DFT results

- bulk FeCl2 in C2/m, etch reaction FeCl2(s) + CH3CN(g) → FeCl2(CH3CN)(g): rev-vdW-DF2//r2SCAN+rVV10 (remark: only r2SCAN+rVV10 has a lab check's verdict) overall ΔE per removed atom 0.89 eV
- gas-phase ligand substitution of RhCl₃ with SiH₃N(CH₃)₂, giving Rh(N(CH₃)₂)Cl₂ and releasing SiH₃Cl: ωB97M-V//ωB97X-D3(BJ) κ_Eckart (singlet path, highest TS, 100 °C) 1, κ_Eckart (singlet path, highest TS, 200 °C) 1, κ_Eckart (singlet path, highest TS, 300 °C) 1, κ_Eckart (singlet path, highest TS, 400 °C) 1